First-principles data

PBE predicts that cubic KLaTi2O6 (Fm-3m) (remark: doubtful) has a directionally averaged hole effective mass (harmonic mean) of 1.287 m0. LDA predicts that tetragonal ZrWSe5 (I4mm) (under an applied pressure of 3 GPa) (remark: doubtful) has a density of electronic states g(E) within roughly 0.2 eV on either side of the Fermi level of 0.547 states/eV per atom. r2SCAN predicts that hexagonal MgHfHg6 (P-6m2) has a density of electronic states g(E) within roughly 0.2 eV on either side of the Fermi level of 0.460 states/eV per atom. GFN1-xTB (tight binding) predicts that GeSi6C7 (I-4m2) has a CBM effective mass of 0.43 m0. PBE+U predicts that Cr7MnO12 (R-3) has a maximum local spin moment of 4.570 μB. LDA (VWN) gives orthorhombic PdPtNi2 (Cmmm) a density of electronic states g(E) within roughly 0.2 eV on either side of the Fermi level of 1.738 states/eV per atom, a ⟨vF⟩ of 2.455 10⁵ m/s, an electron spin polarization in an energy window around EF of -49.41 % and a maximum local spin moment of 0.631 μB. PBE gives cubic double perovskite Ba2BiTaO6 (+1.6% biaxial strain in (001), no Poisson relaxation) a ⟨dNN⟩ of 2.263 angstrom, a d_min(Ta–first shell) of 2.003 angstrom and a distance from tantalum to the furthest atom in its first coordination sphere of 2.023 angstrom. PBE predicts that VNbN (P3m1) has a density of electronic states g(E) within roughly 0.2 eV on either side of the Fermi level of 0.480 states/eV per atom and a ⟨vF⟩ of 4.549 10⁵ m/s. PET-OMAD-S (machine-learned potential) predicts that cubic Ta4GeC3 (P-43m) (+0.5% axial strain in the [001] direction) has a strain energy Es of 0.171 meV/atom and a stress along the uniaxial loading direction (positive for tension) of 0.704 GPa. PBE predicts that hexagonal TiCo6Ge6 (P6/mmm) has an enthalpy of formation of -0.28 eV per atom. PBE predicts that bcc columbium has a crystallographic density Dx of 8.518 g/cc, a ⟨dNN⟩ of 2.865 angstrom, an a-axis lattice constant of 3.309 angstrom and an average Nb-site bond length (8 nearest neighbors) of 2.865 angstrom. In experiments on it, the density is 8.57 g/cm³ (cubic, 298 K) and a = 3.29 Å (bcc, 298 K). PBEsol predicts that orthorhombic Sb2RuFeO6 (Pmm2) (remark: doubtful) has a total magnetic moment per atom of 0.33 μB per atom. r2SCAN predicts that a 2D form of WSe2 (tungsten(IV) selenide) has an IP of 5.34 eV. PBE+D3(BJ) gives hexagonal AlB2Sb3 (P-6m2) an average volume per atom of 21.9 Å^3/atom. r2SCAN+D3(BJ) predicts that monoclinic BiSbSeTe2 (Cm) has an average volume per atom of 32.1 Å^3/atom. rev-vdW-DF2 gives LaIrGe3 (I4mm) a density of electronic states g(E) within roughly 0.2 eV on either side of the Fermi level of 0.290 states/eV per atom.